DFT results

Sc₂CS [R-3m], neutral missing S atom (V_S), supercell size: 28 atoms
functional: DFT (r2SCAN)
density of states within about 0.4 eV of the Fermi level: 0.199 states/eV per atom

NbPtS2Se2 [Pm]
functional: optB88-vdW
remark: doubtful: it includes the strain energy of another functional's geometry
energy of formation: -0.7 eV/atom